Calculated properties

We ran r²SCAN+U on InWO4 (100) in No. 65 (on: anion) and found that its energy of adsorption Ead of H bound to an anion is -0.77 eV.
When Mg5Bi2Te2 in P-3m1 is calculated with HSE, the calculated band-gap energy is 1.09 eV.